crystal & space group & theory & distance to the convex hull [meV atom⁻¹] & E_coh [eV/atom] & D_calc [g/cm3] \\
\hline
Cs2NaNbBr6 & Fm-3m & r²SCAN+rVV10 & 26 & 3.47 & 4.33 \\